* In3Ga2AsP4 in R3m: PET-MAD-S 1.6 (machine-learned potential) (remark: without LO-TO splitting) highest zone-center phonon 367 cm⁻¹
* K2Na2PbO4 in C2/m: HSE06 (remark: without LO-TO splitting) highest zone-center phonon 484 cm⁻¹